DFT results

With B3LYP-D4/C-PCM, we obtain for the third transition state in the aqueous cleavage of the Si-N bond of Si(NH2)F2-NHSiH3 (a cluster model of silicon nitride) by HF2⁻ with NH4⁺ (3 further explicit waters, etchant at 1 mol/L, its parts already together, associative path; at this point: Si-O forms) a magnitude of the imaginary frequency of 81 cm-1. With ωB97X-D3(BJ), we obtain for the activated complex through which Ti(CH₃)I₃ and Al(CH₃)₃ exchange ligands in the gas phase to form Ti(CH₃)₂I₂ and Al(CH₃)₂I (singlet-state reaction) a magnitude of the imaginary frequency of 72 cm-1 and a total Hirshfeld charge on the first reactant's atoms of 0.20 e. With ωB97X-D3(BJ), we obtain for the transition state for the gas-phase protolysis reaction WOF₄ + HBr → WOBrF₃ + HF (singlet-state reaction) a magnitude of the imaginary frequency of 419 cm-1 and a total Hirshfeld charge on the first reactant's atoms of 0.02 e. Calculations on the transition state of the gas-phase protolysis WHCp2F + HF → WCp2F2 + H2 (singlet-state reaction) with ωB97X-D3(BJ) yield a magnitude of the imaginary frequency of 123 cm-1, a W-H distance (additional bond between the two reactants) of 1.65 Å, a W-H Mayer bond order (additional bond between the two reactants) of 0.83 and a total Hirshfeld charge on the first reactant's atoms of 0.46 e. With ωB97X-D3(BJ), we obtain for the transition state of the gas-phase protolysis Ru(CH3)Cp(CO)2 + N2H4 → Ru(NH2NH)(CH3)(CO)2 + CpH (singlet-state reaction) a magnitude of the imaginary frequency of 1365 cm-1 and a total Hirshfeld charge on the first reactant's atoms of -0.17 e. Calculations on the transition state of the gas-phase protolysis Al(CH3CH(CH3)O)(CH3)2 + CH3C(O)OH → Al(CH3CH(CH3)O)(CH3C(O)O)(CH3) + CH4 (singlet-state reaction) with ωB97X-D3(BJ) yield a magnitude of the imaginary frequency of 1003 cm-1 and a total Hirshfeld charge on the first reactant's atoms of -0.06 e. With ωB97X-D3(BJ), we obtain for the activated complex through which MoF₆ and GeH₄ exchange ligands in the gas phase to form MoHF₅ and GeH₃F (singlet-state reaction) a magnitude of the imaginary frequency of 301 cm-1, a Mo-Ge distance (additional bond between the two reactants) of 3.09 Å, a Mo-Ge Mayer bond order (additional bond between the two reactants) of 0.21 and a total Hirshfeld charge on the first reactant's atoms of -0.21 e. Calculations on the transition state for the gas-phase protolysis reaction Pt(CH₃)₂(CO)₂ + HBr → Pt(CH₃)Br(CO)₂ + CH₄ (singlet-state reaction) with ωB97X-D3(BJ) yield a magnitude of the imaginary frequency of 1088 cm-1, a Pt-H distance (additional bond between the two reactants) of 1.92 Å, a Pt-H Mayer bond order (additional bond between the two reactants) of 0.15 and a total Hirshfeld charge on the first reactant's atoms of 0.35 e. With ωB97X-D3(BJ), we obtain for the transition state for the gas-phase protolysis reaction SiH₂I₂ + CH₃SH → SiH₂ISCH₃ + HI (singlet-state reaction) a magnitude of the imaginary frequency of 200 cm-1 and a total Hirshfeld charge on the first reactant's atoms of -0.35 e. Calculations on the transition state of the gas-phase oxidative addition Mo(EtCp)2 + CH3OH → MoH(CH3O)(EtCp)2 (on the S = 1 surface) with ωB97X-D3(BJ) yield a magnitude of the imaginary frequency of 905 cm-1, a total Hirshfeld charge on the first reactant's atoms of 0.35 e and a net spin population on the first reactant's atoms of 1.69. With ωB97X-D3(BJ), we obtain for the transition state of the gas-phase ligand exchange CrO2Cl2 + SiH2I2 → CrO2ClI + SiH2ClI (singlet path) a magnitude of the imaginary frequency of 97 cm-1 and a total Hirshfeld charge on the first reactant's atoms of -0.11 e. Calculations on the TS of the Ta(CH₂)(CH₃)₂Cl₂ + OH abstraction channel in the gas-phase reaction of O atoms with Ta(CH₃)₃Cl₂ (on the S = 1 surface) with ωB97X-D3(BJ) yield a magnitude of the imaginary frequency of 1420 cm-1, a Ta-O distance (additional bond between the two reactants) of 1.80 Å, a Ta-O Mayer bond order (additional bond between the two reactants) of 1.63, a total Hirshfeld charge on the first reactant's atoms of 0.31 e and a net spin population on the first reactant's atoms of 1.86. Calculations on the activated complex through which TaBr₅ and SiH(CH₃)₃ exchange ligands in the gas phase to form TaHBr₄ and SiBr(CH₃)₃ (singlet-state reaction) with ωB97X-D3(BJ) yield a magnitude of the imaginary frequency of 143 cm-1, a Ta-Si distance (additional bond between the two reactants) of 3.35 Å, a Ta-Si Mayer bond order (additional bond between the two reactants) of 0.15 and a total Hirshfeld charge on the first reactant's atoms of -0.08 e. Calculations on the transition state for the gas-phase protolysis reaction WH₂(O)F₂ + H₂ → WH₃(O)F + HF (singlet-state reaction) with ωB97X-V yield a magnitude of the imaginary frequency of 790 cm-1, a W-H distance (additional bond between the two reactants) of 1.99 Å, a W-H Mayer bond order (additional bond between the two reactants) of 0.22 and a total Hirshfeld charge on the first reactant's atoms of -0.09 e. Calculations on the transition state of the gas-phase oxidative addition NbCp(CO)3 + CH4 → NbH(CH3)Cp(CO)3 (singlet-state reaction) with ωB97X-D3(BJ) yield a magnitude of the imaginary frequency of 983 cm-1, a C-H distance (additional bond between the two reactants) of 1.63 Å, a C-H Mayer bond order (additional bond between the two reactants) of 0.26 and a total Hirshfeld charge on the first reactant's atoms of 0.05 e. With ωB97X-D3(BJ), we obtain for the transition state of the gas-phase abstraction Nb((CH3)3CN)(N(CH3)2)3 + CH3 → Nb(CH3C(CH2)(CH3)N)(N(CH3)2)3 + CH4 (via the spin-doublet route) a magnitude of the imaginary frequency of 1840 cm-1, a total Hirshfeld charge on the first reactant's atoms of 0.02 e and a net spin population on the first reactant's atoms of 0.52.